Computed values

## clean Rh(111), surface Rh atom (bonded to H and 9 Rh, and to Si of the adsorbate; 0.1 Å above the adsorbate-free surface's top heavy atom) beside reacted SiHCl3 (split into Cl2Si (on Rh), H (on Rh) and Cl (on Rh)), coverage 1.01 × 10¹⁴ cm⁻²
RPBE ΔSCF on r2SCAN+rVV10 geometries results
remark: its lab check passed, but had no case like this; other products may be lower
Rh 3d5/2 BE (vs. E_F, one-point calibration to experiment): 307.10 eV
Rh 3d5/2 core-level shift with respect to the substrate line: -0.12 eV